Al₃Ga₂In₃As₈ [Cm] by DD-RSH-CAM => theoretical largest energy gap near the Fermi level 1.312 eV, theoretical energy gap between occupied and unoccupied states 1.312 eV
monoclinic Sr₂SiO₄, point defect Hf_Sr (8-fold site), 1 out of 8 by HSE06 (remark: doubtful: differences from other cells or methods may come from unequal k-meshes, smearings or other settings) => maximum local spin moment 1.089 μB
WNbS₃Se [P2₁/m], two-dimensional crystal, 2 monolayers by MS1 => electronic density of states near the Fermi level (within about 0.2 eV) 0.404 states/eV per atom
Pd₄LaCaGe₂ [P-6m2] by GGA-PBEsol => theoretical E_g 0.00 eV